We ran RPBE on Ti4Fe5Sb4 (P-43m) (compare: mixture) and found that its RPBE equilibrium volume is 16.79 Å3/atom, its RPBE formation energy is -0.302 eV/atom and its maximum atomic moment m_max at the RPBE level is 2.01 μ_B.